1. V_O centre in the near-interface region of the SiO2/4H-SiC(1-100) system, 2-coordinated site (all Si) in amorphous SiO2, 2.6 Å away from interface 2: DFT-HSE06 (remark: one site in one model; a metastable level; this method missed its lab check) transition level above valence band of 4H-SiC (+2/+1) 0.51 eV, transition level below conduction band of 4H-SiC (+2/+1) 2.63 eV, transition level above valence band of amorphous SiO2 (+2/+1) 2.94 eV, transition level below conduction band of amorphous SiO2 (+2/+1) 4.54 eV